DFT results

| formula | space group | case | functional | remark | result |
|---|---|---|---|---|---|
| zinc-blende Si₀.₅Ge₀.₅ | F4̄3m | - | r2SCAN | - | volume 21.3 Å³ per atom |
| HfGeSi4N8 | I-4 | -3% biaxial strain in the (001) plane | PBE | - | energy relative to the unstrained cell 15.06 meV/atom; mean in-plane stress, positive in tension -7.273 GPa |
| trigonal indium gallium aluminum nitride (In₆GaAlN₈) | P3m1 | +3% equibiaxial strain in (0001) | LDA | - | lattice constant a 7.013 Å; lattice constant c 5.406 Å; density 6.473 g/cm³; mean distance to the nearest neighbour 2.012 Å; shortest distance from Al to its first shell of neighbours 1.880 Å; longest distance from Al to its first shell of neighbours 1.944 Å |
| trigonal Ge₂Ga₂Se₅ | P3̄m1 | - | PBE+rVV10L | - | density of states within about 0.2 eV of the Fermi level 0.181 states/eV per atom |
| trigonal NbSn₂S₃Se₃ | P3m1 | -4.5% equibiaxial strain in (0001) | r²SCAN+rVV10 | - | density of states at the Fermi level 0.243 states/eV per atom |
| tetragonal Ho-Co-Cd-Ga compound HoCoCd₂Ga₃ | P4̄m2 | - | PBE | - | density of states within about 0.2 eV of the Fermi level 0.820 states/eV per atom; spin polarisation near the Fermi level -37.49 %; largest spin moment on one atom 3.580 μB |
| orthorhombic InAlAsSb | Pmm2 | -1.2% equibiaxial strain in (001) | PET-MAD-S 1.6 (machine-learned potential) | - | energy relative to the unstrained cell 1.959 meV/atom; mean in-plane stress, positive in tension -0.921 GPa |
| In4GaAl3N8 | Cm | - | PET-OMat-S (machine-learned potential) | - | energy of formation -0.51 eV per atom |
| monoclinic magnesium cadmium zinc oxide (MgCd₂ZnO₄) | Pm | +1.6% equibiaxial strain in (100) | PBEsol | - | lattice constant a 5.093 Å; lattice constant b 3.462 Å; lattice constant c 6.227 Å; density 5.724 g/cm³; mean distance to the nearest neighbour 2.031 Å; shortest distance from Cd to its first shell of neighbours 2.190 Å |
| rhombohedral KSe₃Cl | R3m | - | MACE-MPA-0 (machine-learned potential) | - | lowest optical phonon at the zone centre (negative if imaginary) -37.36 cm⁻¹ |
| GeSb2Se4 | - | sheet | revPBE | doubtful | electron affinity 5.56 eV |
| fluorite-type CoSi₂ | - | -0.75% equibiaxial strain in (001) | r2SCAN | - | density of states within about 0.2 eV of the Fermi level 0.328 states/eV per atom; mean Fermi velocity 7.805 10⁵ m/s |